{"formula": "SrGaPO", "sg": "P3m1, No. 156", "xc": "PBEsol on HSE06 bands + SOC", "directionally averaged electron mobility at room temperature [cm²/Vs]": 111.0, "electron mobility (⊥ c, 300 K) [cm²/Vs]": 145.4, "c-axis electron mobility μn (300 K) [cm²/Vs]": 42.12, "orientation-averaged mobility of holes at room temperature [cm²/Vs]": 69.81, "μh in the basal plane at room temperature [cm²/Vs]": 96.38, "hole mobility along the c axis at room temperature [cm²/Vs]": 16.68}
{"formula": "ordered Mg₀.₅Cd₀.₅O", "sg": "Pmmn, No. 59", "xc": "PBEsol on HSE06 bands + SOC", "directionally averaged electron mobility at room temperature [cm²/Vs]": 173.1}
{"formula": "Mg₂Si", "sg": "Fm-3m, No. 225", "case": "biaxially strained by +2% in the (111) plane", "xc": "PBEsol on HSE06 bands + SOC", "directionally averaged electron mobility at room temperature [cm²/Vs]": 414.0, "electron mobility at room temperature averaged over directions in the strained plane [cm²/Vs]": 520.5, "out-of-plane electron mobility at room temperature under in-plane strain [cm²/Vs]": 201.1, "orientation-averaged mobility of holes at room temperature [cm²/Vs]": 233.8, "⟨μh⟩ in the strained plane (300 K) [cm²/Vs]": 101.2, "hole mobility perpendicular to the strained plane at room temperature [cm²/Vs]": 498.9, "lab value": "unstrained Mg2Si (antifluorite, Fm-3m): electron mobility 400 cm²/(V s), hole mobility 70 cm²/(V s) (298 K)"}
{"formula": "MgBe₂N₂", "sg": "P-3m1, No. 164", "xc": "PBEsol on HSE06 bands + SOC", "directionally averaged electron mobility at room temperature [cm²/Vs]": 155.6, "electron mobility (⊥ c, 300 K) [cm²/Vs]": 193.3, "c-axis electron mobility μn (300 K) [cm²/Vs]": 80.16}